Computed values

We ran DD-PBE0 on F occupying the oxygen site in amorphous 5:1:6 In-Ga-Zn oxide (avg. over sites) (remark: a learned potential made the glass; not checked against measurements; some of the neutral vacancies are shallow in r2SCAN, and may ionise in a larger cell) and found that its Fermi level, counted upwards from the conduction band minimum, at which the ion takes two electrons and parts into a neutral O vacancy and a distant ion (charge +1) is 0.29 eV.